1. Ta$_4$V$_9$ intermetallic (R$\bar{3}$m, #166), (10$\bar{1}$4) surface plane: r2SCAN meta-GGA electron work function 4.0 eV
2. Cd11Pt(CN2)12 (C2/m): B3LYP E$_{form}$ 0.1 eV atom⁻¹
3. CaGeO$_3$ wollastonite: HSE06 hybrid DFT magnetic moment 0.0 μ_B/atom
4. Hf$_2$ZrGeO$_8$ (I$\bar{4}$2m, #121): HSE06, of the electrons alone, at long wavelengths n$_{max}$ − n$_{min}$ 0.060, refractive index 2.085
5. PbPd$_8$O$_2$(Se$_2$O$_5$)$_7$(SeO$_3$) (P1, #1): HSE06+D3 magnetic moment 0.0 μ_B/atom
6. K2Ni2TeO6 (C2/m), neutral O vacancy, O-rich: r²SCAN+U formation energy 3.8 eV
7. lead tin telluride (PbSnTe$_2$) (P4/mmm, #123): HSE06 hybrid DFT calculated direct gap E$_g$^dir 0.35 eV, calculated E$_{gap}$ with SO coupling 0.00 eV
8. cadmium beryllium telluride (CdBe$_4$Te$_5$) (I$\bar{4}$, #82): r²SCAN with spin-orbit coupling overall single-axis fraction of the VBM spin texture (r2SCAN) 50 %, r²SCAN spin-splitting energy ΔE at the CBM 2 meV, valley splitting Δ$_v$ of the valence band edge at the r²SCAN level 0.000 meV
9. lithium manganese nitride (Li$_2$MnN$_2$) (Ibam, #72), hydrogen interstitial (H$_{i}$): r2SCAN meta-GGA binding energy of an extra hydrogen atom to the host lattice -0.38 eV, lattice volume expansion due to a single hydrogen interstitial 5.1 Å³, Δμ$_{tot}$ of the cell upon incorporation of a single H atom 1 μB
10. Co$_3$Pt$_5$ intermetallic (Cmmm, #65), selenium interstitial (Se$_{i}$): r2SCAN meta-GGA lattice volume expansion due to a single selenium interstitial 19.8 Å³, Δμ$_{tot}$ of the cell upon incorporation of a single Se atom 0.06 μB
11. zirconium niobium carbide (Zr$_4$NbC$_5$) (I4/mmm, #139): r2SCAN meta-GGA volume 13 Å^3/atom
12. strontium zirconium oxide (Sr$_3$Zr$_2$O$_7$) (I4/mmm, #139): a calculation of effective masses (r²SCAN on HSE06's structure, without spin-orbit coupling) mean hole effective mass m$_h$* 1.89 m0, smallest principal effective mass of holes 1.25 m0, largest principal effective mass of holes 2.54 m0, valence-band DOS effective mass 3.04 m0, VB1–VB2 splitting at the VBM 0.30 eV, minimum splitting between the top two valence bands near the VBM 0.00 eV
13. epsilon-Bi2O3 (Pccn): r2SCAN meta-GGA E$_{form}$ -1.3 eV atom⁻¹ [lab value: Bi2O3 (P21/c): formation enthalpy = -573.9 kJ/mol]
14. CdGeAsP (I212121): r²SCAN+rVV10, without spin-orbit coupling, averaged at 300 K, over all directions mean hole effective mass m$_h$* 0.29 m0
15. Lu17Al6ZrO36 (P1): r2SCAN meta-GGA (remark: the magnetic order is undecided) maximum local magnetic moment 0.27 μB, J$_s$ 0.02 T
16. TiV$_4$W intermetallic (C2/m, #12), (001) surface plane: r2SCAN meta-GGA surface energy 2.5 J m-2